{"compound": "N on Si's site with added H near the interface of pseudomorphic Si0.75Ge0.25 on Si(001)", "system": "located in Si0.75Ge0.25, interface 1 at a distance of 7.9 Å", "method": "HISS", "remark": "one site in one model; the passivant doesn't stay bonded at the defect; not checked against measurements", "binding energy Eb referenced to an isolated H atom, positive for a bound state, with the defect charge unchanged at 0 [eV]": 2.76, "H BE w.r.t. isolated atom (Fermi level at Si0.75Ge0.25 VB maximum, positive = bound) [eV]": 2.57, "H binding energy Eb (free-atom reference, positive if bound, EF at Si0.75Ge0.25 midgap) [eV]": 2.76, "BE w.r.t. free H atom (positive = bound, EF at Si0.75Ge0.25 CB edge) [eV]": 2.43}